Calculated properties

silver fluoride AgF, nanosheet, +1% biaxial strain in its plane; SevenNet-l3i5 (machine-learned potential); E_strained − E_unstrained 1.681 meV atom⁻¹; mean normal membrane stress (tension positive) 0.898 N/m
GeAs2Te4 [R-3m, no. 166], -0.5% biaxial strain in the (0001) plane; rev-vdW-DF2; E_strained − E_unstrained 0.383 meV atom⁻¹; average of the two in-plane principal stresses (tension taken as positive) -0.430 GPa
Fe3Ge [Pm-3m], +2% uniaxial strain along [001], other dimensions held; r2SCAN (remark: doubtful); E_strained − E_unstrained 2.484 meV atom⁻¹; uniaxial stress (tension positive) 4.273 GPa
HfSn3S7Se [R3m, no. 160], -0.8% biaxial strain in the (0001) plane; MACE-MPA-0 (machine-learned potential); E_strained − E_unstrained 0.879 meV atom⁻¹; average of the two in-plane principal stresses (tension taken as positive) -0.725 GPa
Sr4Te3 [R-3m], -1.6% uniaxial strain along [1-100]; r²SCAN+D3(BJ)-ATM; E_strained − E_unstrained 1.223 meV atom⁻¹; uniaxial stress (tension positive) -0.606 GPa
strontium ruthenium iron oxide Sr2RuFeO6 [C2/m, no. 12], +0.5% uniaxial strain along [100]; PBEsol (remark: doubtful); E_strained − E_unstrained 0.235 meV atom⁻¹; uniaxial stress (tension positive) 0.964 GPa
intermetallic PtPd3Ni4 [I4/mmm, no. 139], +3% biaxial strain in the (001) plane; EAM (force field); E_strained − E_unstrained 6.892 meV atom⁻¹; average of the two in-plane principal stresses (tension taken as positive) 2.524 GPa
Cu4Zn2SiGeSe6Te2 [Pm, no. 6], +1.8% shear strain between [010] and [100]; PBEsol; E_strained − E_unstrained 0.695 meV atom⁻¹; σ_shear 0.570 GPa
RuAsSe [P21], +3% biaxial strain in the (001) plane, other dimensions held; r2SCAN; E_strained − E_unstrained 33.77 meV atom⁻¹; average of the two in-plane principal stresses (tension taken as positive) 9.544 GPa
intermetallic V6RuCo [Pm-3, no. 200], +1% uniaxial strain along [001], other dimensions held; PET-OMat-S (machine-learned potential); E_strained − E_unstrained 1.486 meV atom⁻¹; uniaxial stress (tension positive) 3.622 GPa
Ag3Sn [P63/mmc], -0.8% biaxial strain in the (10-10) plane; PBEsol; E_strained − E_unstrained 0.833 meV atom⁻¹; average of the two in-plane principal stresses (tension taken as positive) -0.976 GPa
intermetallic La4Ir3Zn [Pmm2, no. 25], +4.5% uniaxial strain along [100]; PET-MAD-S 1.6 (machine-learned potential); E_strained − E_unstrained 6.742 meV atom⁻¹; uniaxial stress (tension positive) 1.781 GPa
CdGa4As4Se [R3m], +2% uniaxial strain along [11-20]; r2SCAN; E_strained − E_unstrained 2.774 meV atom⁻¹; uniaxial stress (tension positive) 1.942 GPa
intermetallic MnFe3 [Pmma, no. 51], +1.5% uniaxial strain along [100]; PET-OMat-S (machine-learned potential); E_strained − E_unstrained 1.668 meV atom⁻¹; uniaxial stress (tension positive) 3.187 GPa
BaSrZr2O6 [Imm2], +2% uniaxial strain along [100]; r2SCAN; E_strained − E_unstrained 3.936 meV atom⁻¹; uniaxial stress (tension positive) 4.561 GPa
TlPbI3 [Cmcm], +1.2% biaxial strain in the (001) plane; r2SCAN; E_strained − E_unstrained 1.101 meV atom⁻¹; average of the two in-plane principal stresses (tension taken as positive) 0.352 GPa